Simulation summary

formula	space group	case	method	result
(010)-oriented MnP-type platinum monogermanide surface	-	7.4 Å thick	DFT (PBEsol)	⟨dNN⟩ 2.460 angstrom; film thickness t from the outermost nuclear positions 5.728 angstrom; minimum atomic pair distance r_min 2.431 angstrom
WS2 (tungsten(IV) sulfide)	P63/mmc	two-dimensional crystal, N = 3 layers	PBE+D3(BJ)	⟨dNN⟩ 2.409 angstrom; vertical distance between the top and bottom atoms 15.32 angstrom; average spacing between neighboring layers 6.085 angstrom
Ba2ScTaS6	R-3	(11-20) surface, 10.6 Å film	DFT (PBE)	⟨dNN⟩ 2.535 angstrom; film thickness t from the outermost nuclear positions 9.900 angstrom; minimum atomic pair distance r_min 2.286 angstrom
Ca2FeO3Cl	P4/nmm	two-dimensional crystal, N = 2 layers	PBE+D3(BJ)	⟨dNN⟩ 2.181 angstrom; vertical distance between the top and bottom atoms 25.55 angstrom; average spacing between neighboring layers 13.75 angstrom
(100)-oriented ordered KCl0.6Br0.4 surface	C2/m	6.6 Å thick	r2SCAN meta-GGA	⟨dNN⟩ 2.985 angstrom; film thickness t from the outermost nuclear positions 4.941 angstrom; minimum atomic pair distance r_min 2.894 angstrom
(100)-oriented HfTiN surface	Cmmm	7.0 Å thick	DFT (PBEsol)	⟨dNN⟩ 2.097 angstrom; film thickness t from the outermost nuclear positions 5.980 angstrom; minimum atomic pair distance r_min 1.989 angstrom
MoNi4	I4/m	(001) surface, 7.0 Å film	DFT (PBEsol)	⟨dNN⟩ 2.423 angstrom; film thickness t from the outermost nuclear positions 5.157 angstrom; minimum atomic pair distance r_min 2.420 angstrom
(110)-oriented Mg2PtAg surface	P4/mmm	6.6 Å thick	DFT (PBEsol)	⟨dNN⟩ 2.683 angstrom; film thickness t from the outermost nuclear positions 4.652 angstrom; minimum atomic pair distance r_min 2.587 angstrom
(010)-oriented VW2Si6 surface	C2/m	9.0 Å thick	DFT (PBEsol)	⟨dNN⟩ 2.517 angstrom; film thickness t from the outermost nuclear positions 6.863 angstrom; minimum atomic pair distance r_min 2.486 angstrom
MgCl2 (anhydrous magnesium chloride)	Pmma	two-dimensional crystal, 1L	r²SCAN+D3(BJ)	⟨dNN⟩ 2.441 angstrom; vertical distance between the top and bottom atoms 3.538 angstrom; lattice parameter a 3.586 angstrom; cell length b 6.205 angstrom
MnP-type NiSi	Pnma	(001) surface, 5.5 Å film	DFT (PBEsol)	⟨dNN⟩ 2.218 angstrom; film thickness t from the outermost nuclear positions 3.823 angstrom; minimum atomic pair distance r_min 2.193 angstrom
(11-20)-oriented HgZnSeTe surface	R3m	4.3 Å thick	DFT (PBEsol)	⟨dNN⟩ 2.478 angstrom; film thickness t from the outermost nuclear positions 2.637 angstrom; minimum atomic pair distance r_min 2.388 angstrom
(100)-oriented TiNbO4 surface	I-4m2	5.9 Å thick	DFT (PBE)	⟨dNN⟩ 1.908 angstrom; film thickness t from the outermost nuclear positions 4.773 angstrom; minimum atomic pair distance r_min 1.804 angstrom
(001)-oriented pyrite-type platinum diphosphide surface	Pa-3	8.5 Å thick	DFT (PBEsol)	⟨dNN⟩ 2.236 angstrom; film thickness t from the outermost nuclear positions 6.754 angstrom; minimum atomic pair distance r_min 2.184 angstrom
(010)-oriented PdPt5Ge3 surface	Amm2	5.9 Å thick	DFT (PBEsol)	⟨dNN⟩ 2.512 angstrom; film thickness t from the outermost nuclear positions 4.176 angstrom; minimum atomic pair distance r_min 2.506 angstrom
(11-20)-oriented ordered InAs0.6Sb0.4 surface	R3m	8.9 Å thick	DFT (PBEsol)	⟨dNN⟩ 2.663 angstrom; film thickness t from the outermost nuclear positions 7.685 angstrom; minimum atomic pair distance r_min 2.613 angstrom
(311)-oriented beta-cobalt metal surface	-	10.4 Å thick	DFT (PBEsol)	⟨dNN⟩ 2.387 angstrom; film thickness t from the outermost nuclear positions 9.147 angstrom; minimum atomic pair distance r_min 2.360 angstrom
(110)-oriented Cs2Ga2Br3Cl3 surface	Fmm2	7.5 Å thick	DFT (PBEsol)	⟨dNN⟩ 2.560 angstrom; film thickness t from the outermost nuclear positions 8.172 angstrom; minimum atomic pair distance r_min 2.209 angstrom
NaBiF4 (sodium bismuth tetrafluoride)	R-3m	(11-20) slab, 4.0 Å thick	r2SCAN meta-GGA	⟨dNN⟩ 2.197 angstrom; film thickness t from the outermost nuclear positions 1.885 angstrom; minimum atomic pair distance r_min 2.172 angstrom
(110)-oriented ordered Hf0.5Zr0.5O2 surface	I41/a	5.3 Å thick	DFT-LDA	⟨dNN⟩ 2.048 angstrom; film thickness t from the outermost nuclear positions 4.465 angstrom; minimum atomic pair distance r_min 1.969 angstrom
(010)-oriented ordered GaAs0.25Sb0.75 surface	Cm	8.5 Å thick	r2SCAN meta-GGA	⟨dNN⟩ 2.544 angstrom; film thickness t from the outermost nuclear positions 7.152 angstrom; minimum atomic pair distance r_min 2.431 angstrom
YCuAsP	P4/nmm	(100) surface, 3.8 Å film	DFT (PBEsol)	⟨dNN⟩ 2.457 angstrom; film thickness t from the outermost nuclear positions 2.984 angstrom; minimum atomic pair distance r_min 2.288 angstrom
m-gallium monotelluride	-	two-dimensional crystal, N = 2 layers	PBE+D3(BJ)	⟨dNN⟩ 2.560 angstrom; vertical distance between the top and bottom atoms 12.84 angstrom; average spacing between neighboring layers 7.354 angstrom
Pt2Al3	P-3m1	(10-10) surface, 7.3 Å film	DFT (PBEsol)	⟨dNN⟩ 2.467 angstrom; film thickness t from the outermost nuclear positions 5.810 angstrom; minimum atomic pair distance r_min 2.425 angstrom
(10-10)-oriented LaNiZn surface	P-62m	18.9 Å thick	DFT (PBE)	⟨dNN⟩ 2.731 angstrom; film thickness t from the outermost nuclear positions 17.53 angstrom; minimum atomic pair distance r_min 2.550 angstrom
(11-20)-oriented Zn3SSeTe surface	P3m1	4.1 Å thick	DFT (PBE)	⟨dNN⟩ 2.371 angstrom; film thickness t from the outermost nuclear positions 2.918 angstrom; minimum atomic pair distance r_min 2.270 angstrom
LaAlGe (lanthanum aluminum germanide)	I41md	(110) slab, 6.2 Å thick	DFT (PBE)	⟨dNN⟩ 2.696 angstrom; film thickness t from the outermost nuclear positions 4.481 angstrom; minimum atomic pair distance r_min 2.472 angstrom
MgZn2O3	Immm	(001) surface, 4.5 Å film	DFT (PBEsol)	⟨dNN⟩ 2.078 angstrom; film thickness t from the outermost nuclear positions 2.873 angstrom; minimum atomic pair distance r_min 2.076 angstrom
Fe2CoCu	Pmmm	(110) surface, 4.2 Å film	DFT (PBE)	⟨dNN⟩ 2.392 angstrom; film thickness t from the outermost nuclear positions 2.651 angstrom; minimum atomic pair distance r_min 2.345 angstrom
ZnGeCl6	C2	two-dimensional crystal, 1L	r²SCAN+D3(BJ)	⟨dNN⟩ 2.325 angstrom; vertical distance between the top and bottom atoms 2.693 angstrom; lattice parameter a 6.059 angstrom
(11-20)-oriented PdNi surface	R-3m	8.0 Å thick	DFT (PBEsol)	⟨dNN⟩ 2.486 angstrom; film thickness t from the outermost nuclear positions 6.694 angstrom; minimum atomic pair distance r_min 2.395 angstrom
BaGa4Sn	P3m1	(11-20) surface, 4.8 Å film	DFT (PBEsol)	⟨dNN⟩ 2.773 angstrom; film thickness t from the outermost nuclear positions 3.088 angstrom; minimum atomic pair distance r_min 2.594 angstrom